DFT results

formula; symmetry; theory; maximum principal-axis Born charge Z* for W [e]
Mn3WO6; R-3, No. 148; derived from Berry phases for the Born charges (r²SCAN+U); 8.49
inverse trirutile Cr2WO6; P42/mnm; derived from Berry phases for the Born charges (r²SCAN+U); 9.11
Mg2MnWO6; R3, No. 146; derived from Berry phases for the Born charges (r²SCAN+U); 7.11
wolframite NiWO4; -; derived from Berry phases for the Born charges (r²SCAN); 8.03